Calculated properties

crystal, symmetry, case, method, remark, result
ordered Zn0.25Hg0.75Se, No. 121, -, Stillinger-Weber (force field), -, lowest ω_opt(Γ) (< 0 if imaginary) 67.67 cm-1
C15 Bi2Cs, -, -, DFT-r2SCAN, doubtful, D(E) averaged from about 0.2 eV below to about 0.2 eV above E_F 0.714 states/eV per atom
zirconium tungsten cobalt silicide ZrWCoSi2, No. 119, "+3% biaxial strain in the (110) plane, other dimensions held", DFT-PBEsol, without LO-TO splitting, maximum zone-center phonon frequency (no LO-TO splitting) 447 cm-1
CuHg2GaTe3S, Cm, +3.6% biaxial strain in the (001) plane, N12, -, strain energy per atom 9.831 meV/atom; mean in-plane stress (negative in compression) 1.517 GPa